[LDA] Ga3NPSb (Imm2), (100) surface, t_film = 7.3 Å: work function = 4.59 eV